First-principles data

Ge$_5$HfN$_8$ (Pm)
functional: DFT (PBEsol)
average distance from the Hf site to its 4 nearest neighbors: 2.003 Å

hafnium silicate (P2)
functional: DFT (PBE)
average distance from the Hf site to its 4 nearest neighbors: 1.944 Å

HfSiGeO6 (P2)
functional: DFT-LDA
average distance from the Hf site to its 4 nearest neighbors: 1.915 Å